Simulation summary

an O vacancy near the interface of monoclinic HfO2(001) on amorphous SiO2, 0.7 Å into the monoclinic HfO2 from interface 1, total charge +1, reaction: H in the O vacancy → the vacancy + H on a nearby anion / HSE06 hybrid DFT (remark: one path at one site in one model; not checked against measurements) / forward reaction barrier 3.47 eV
near-interface As dangling bond backed by Al, Ga and In (one each) in an Al2O3 on As-terminated In0.5Ga0.5As(001) stack, 1.1 Å into the In0.5Ga0.5As from interface 1, the upper As-terminated (001) face of In0.5Ga0.5As against Al2O3, total charge +1, reaction: As-H + H in a bond of the channel → bare As + H2 / r2SCAN meta-GGA (remark: one path at one site in one model; the bonds that change differ from those named; not checked against measurements) / forward reaction barrier 1.26 eV / reverse barrier 0.98 eV / total-energy change from initial to final state 0.29 eV
ordinary Al–O bond in the vicinity of the interface of amorphous HfO2 on amorphous Al2O3, 0.3 Å into the amorphous Al2O3 from interface 2, total charge 0, reaction: among the atoms of Al-O + H2, a step that breaks H-H and forms Hf-H, Hf-H and O-H / RPBE (remark: one path at one site in one model; a more direct path may be much lower; not checked against measurements) / forward reaction barrier 1.54 eV / reverse barrier 0.42 eV
normal O site near the interface of an amorphous HfO2 film on amorphous InGa3Zn2O8, 4.0 Å into the amorphous InGa3Zn2O8 from interface 2, total charge +1, reaction: O-H → H on another O, sought towards the channel's middle / HSE06 hybrid DFT (remark: one path at one site in one model; not checked against measurements) / forward reaction barrier 1.16 eV